Crystal, Case, Functional, Remark, Result
glassy InGaZnO4, "H atom (neighbours Zn at 1.67 Å (which has 2 O), Zn at 1.75 Å (4 O); nearest O at 2.66 and 2.82 Å; H at 1.80 Å) at an O vacancy holding two H (charge +1; as two H on metals; the missing O was bonded to 1 Ga and 2 Zn; nearest metals Zn at 1.7 Å, Zn at 2.6 Å, Ga at 3.5 Å, Zn at 3.5 Å and Zn at 3.5 Å)", LAK on r2SCAN geometries, a learned potential made the glass; this form is never the stable one in HSE06, local s spin magnetization inside the PAW sphere 0.123 electrons
amorphous Ga-Zn oxide (Ga:Zn = 5:1), "H atom (neighbours Ga at 1.58 Å (which has 3 O), Ga at 1.77 Å (4 O); nearest O at 2.30 and 2.46 Å) at an O vacancy holding two H (charge +1; as unbonded H and H on metal; the missing O was bonded to 3 Ga; nearest metals Ga at 1.7 Å, Ga at 2.1 Å, Ga at 2.5 Å, Ga at 3.0 Å and Ga at 3.4 Å)", HSE06 on r2SCAN geometries, a learned potential made the glass; this form is never the stable one in HSE06, local s spin magnetization inside the PAW sphere 0.001 electrons
a-InGaZnO (In:Ga:Zn = 1:3:2), "Ga atom (neighbours O at 1.87, 1.88, 1.90 and 1.90 Å; nearest metal Zn at 2.89 Å; 4.84 Å from the defect) at an O vacancy holding one H (charge 0; as H on metal; the missing O was bonded to 3 Ga; nearest metals Ga at 1.9 Å, Ga at 1.9 Å, Ga at 2.0 Å, Ga at 3.3 Å and Ga at 3.3 Å)", r²SCAN, a learned potential made the glass; it may ionize in a larger cell; this form is never the stable one in HSE06, local s spin magnetization inside the PAW sphere 0.007 electrons; α minus β p-electron population in the atom's PAW sphere 0.005 electrons; d component of the site-projected spin magnetisation (PAW sphere) 0.002 electrons
a-InGaZnO (In:Ga:Zn = 1:2:1), "Ga atom (neighbours O at 1.85, 1.85 and 1.86 Å; nearest metal Zn at 3.05 Å; 1.82 Å from the defect) with the most spin in its sphere at an O vacancy (charge +1; the missing O was bonded to 1 In, 2 Ga and 1 Zn; nearest metals Ga at 1.8 Å, Zn at 2.3 Å, Ga at 2.4 Å, In at 2.5 Å and Ga at 3.6 Å)", r²SCAN, a learned potential made the glass; this form is never the stable one in HSE06, local s spin magnetization inside the PAW sphere 0.106 electrons; α minus β p-electron population in the atom's PAW sphere 0.108 electrons; d component of the site-projected spin magnetisation (PAW sphere) 0.006 electrons